DFT results

HgMgTe$_2$ in R3m, rhombohedral, neutral tellurium-site vacancy (next to 1 Hg and 3 Mg), relative to the pure elements, supercell of 28 atoms
functional: PET-OMat-S+D3(BJ) (machine-learned potential)
formation energy: 2.0 eV

In$_3$Ga$_2$As$_5$ in Cm, monoclinic, neutral arsenic-site vacancy (site 4 of 5), relative to the pure elements, supercell of 40 atoms
functional: MACE-MPA-0+D3(BJ) (machine-learned potential)
remark: doubtful
formation energy: 2.1 eV